Calculated properties

Compound & Symmetry & Case & Method & q$_{Bader}$(F) [e] & Bader atomic volume of fluorine [Å^3] \\
\hline
ZrSi$_{2}$ & No. 63 & F bound to the Si vacancy, the lowest of the inequivalent Si sites, F next to 2 Zr and 3 Si & r2SCAN & -0.85 & 10.7 \\